Simulation summary

DFT (r2SCAN) run on AlPt5Hf (space group P4/mmm) finished: modulus of the aluminum nuclear quadrupole coupling e²Qq/h = 0.725 MHz, highest Al NQR frequency = 0.218 MHz